DFT results

With RPBE//rev-vdW-DF2, we obtain for the reaction NH3* → NH2* + H* on Ru(0001) precovered with 1.3 dmbd per nm² (1.59 nm² cell, dmbd: 2,3-dimethylbutadiene) (remark: not checked against measurements) a ΔE of reaction with adsorbates at infinite separation of -0.05 eV.
With rev-vdW-DF2//r2SCAN+rVV10, we obtain for the reaction MoO2Cl* + H2 → MoHO2* + HCl on amorphous WO3 with 4.1 OH per nm² (a model of tungsten's native oxide), carrying the product of O-H* + MoO2Cl2 → O-MoO2Cl* + HCl (1.46 nm² surface unit cell) (remark: not checked against measurements; one patch of a glass that a learned potential made; the precursor's own reaction is doubtful) a ΔE$_r$ for forming the adsorbed products from the non-interacting reactants of 1.02 eV, an overall reaction energy, separated reactants to separated products of 1.29 eV, an overall energy change from isolated reactants to isolated products (with annealing of the surface) of 1.14 eV and an energy cost of desorbing the volatile by-product of 0.27 eV.
Calculations on the Al(CH3)Cl2* fragmentation step giving AlCl2* + CH3* on an Mo(111) slab with rev-vdW-DF2 (remark: this method puts whole depositions too far uphill) yield a ΔE of reaction with adsorbates at infinite separation of 0.11 eV.
With HSE06-D3(BJ)//r2SCAN+rVV10, we obtain for the reaction Mo(cht)(CO)3 → Mo(cht)(CO)2* + CO (Mo(cht)(CO)3 = tricarbonyl(cycloheptatriene)molybdenum) on amorphous SiO$_2$ surface with an OH density of 4.1 nm⁻² (1.45 nm² surface unit cell) (remark: not checked against measurements; one patch of a glass that a learned potential made; the slab has a lower form) a ΔE$_r$ for forming the adsorbed products from the non-interacting reactants of 0.43 eV, an overall reaction energy, separated reactants to separated products of 0.58 eV and an energy cost of desorbing the volatile by-product of 0.15 eV.
Calculations on the reaction [CH3O3S]* + Hf(NMe2)4 → NMe2* + [CH3O3S]Hf(NMe2)3* (Hf(NMe2)4 = tetrakis(dimethylamido)hafnium) at a full inhibitor layer of methanesulfonic acid (bound by MeSO3H + OH* → CH3SO3* + H2O; 4.2 per nm²), less one molecule per cell, on amorphous HfO2 with 6.7 OH per nm² (1.19 nm² cell) with optB88-vdW//r2SCAN+rVV10 (remark: not checked against measurements; in the adsorbed product the ligand only bridges to the surface; one patch of a glass that a learned potential made; the reference layer relaxed to a lower form) yield a ΔE$_r$ for forming the adsorbed products from the non-interacting reactants of -0.78 eV.
Calculations on the etch step (*N)2SiF2 + COF2(g) → (*N)SiF3 + *N(COF) (COF2 breaking the Si-N back bond; once the site has reacted with 1 HF; the site also has a dative bond to *NH2) on NH$_2$/NH-terminated β-Si$_3$N$_4$(0001) (6.0 NH$_2$/nm², 6.0 NH/nm²) (1.50 nm² supercell) with RPBE//r2SCAN+rVV10 (remark: not checked against measurements; other bonds change too) yield a reaction energy ΔE at the best site identified (product minus isolated reactants) of 0.72 eV.
Calculations on the reaction Ir(acac)3* + H* → Ir(acac)2* + Hacac* on Ir(211) (Hacac: acetylacetone (enol), acac: acetylacetonate) with rev-vdW-DF2 (remark: this method puts whole depositions too far uphill) yield a ΔE of reaction with adsorbates at infinite separation of -2.79 eV.
Calculations on *Al(CH$_3$)I$_2$ → *Al(CH$_3$)I + *I over Cu(111) with r2SCAN+rVV10//rev-vdW-DF2 (remark: this method puts whole depositions too far uphill; a bond is so stretched that an adsorbate may be little more than its pieces) yield a ΔE of reaction with adsorbates at infinite separation of -0.06 eV.
With r2SCAN+rVV10//rev-vdW-DF2, we obtain for the surface reaction CCN_ads → CN_ads + C$_{ads}$ at the Ni/Si-terminated (111) surface of NiSi (remark: not checked against measurements; the surface itself rearranges) a ΔE of reaction with adsorbates at infinite separation of 0.80 eV.
With rev-vdW-DF2//r2SCAN+rVV10, we obtain for the etch step (*Si)(*SiH)SiH2 + H(g) → (*SiH)SiH3 + *Si• (H• breaking the Si-Si back bond; once the site has reacted with 1 H2) on slab of Si(110) whose top-layer atoms are each capped with one H (1.25 nm² supercell) (remark: not checked against measurements) a reaction energy ΔE$_r$ (product relative to isolated reactants) of -1.56 eV.
Calculations on the reaction O-H* + HfCl4 → O-HfCl3* + HCl at a full inhibitor layer of trimethoxy(propyl)silane (bound by Si(nPr)(OMe)3 + H* → SiC5H13O2* + CH4O; 2.0 per nm²), less one molecule per cell, on amorphous TiO$_2$ surface with an OH density of 4.1 nm⁻² (1.46 nm² surface unit cell) with rev-vdW-DF2//r2SCAN+rVV10 (remark: not checked against measurements; one patch of a glass that a learned potential made) yield a ΔE$_r$ for forming the adsorbed products from the non-interacting reactants of -0.95 eV and an overall reaction energy, separated reactants to separated products of -0.50 eV.
With r2SCAN+rVV10//rev-vdW-DF2, we obtain for the surface reaction SiCl$_2$F$_2$* → SiClF$_2$* + Cl* on the Si-terminated IrSi(011) surface (axes b < a < c) (remark: not checked against measurements) a ΔE of reaction with adsorbates at infinite separation of -1.87 eV.
With rev-vdW-DF2, we obtain for the reaction Al(C2H5)(acac)* → Al(C2H5)* + acac* on Al/Rh-terminated RhAl(110) (acac: acetylacetonate) (remark: this method puts whole depositions too far uphill) a ΔE of reaction with adsorbates at infinite separation of 0.88 eV.
Calculations on F* + NH$_3$* → HF* + NH$_2$* on Al-terminated θ-CuAl$_2$(001) with r2SCAN+rVV10//rev-vdW-DF2 (remark: not checked against measurements) yield a ΔE of reaction with adsorbates at infinite separation of 1.05 eV.
With rev-vdW-DF2, we obtain for the reaction Ti(CH3CH(CH3)O)4(NH)* → Ti(CH3CH(CH3)O)4* + NH* on N/Ti-terminated TiN(100) (remark: this method puts whole depositions too far uphill) a ΔE of reaction with adsorbates at infinite separation of 0.63 eV.
With r2SCAN+rVV10//rev-vdW-DF2, we obtain for *SiCl$_2$ → *SiCl + *Cl over Rh(211) (remark: not checked against measurements; the slab's lower magnetic state isn't used) a ΔE of reaction with adsorbates at infinite separation of -1.34 eV.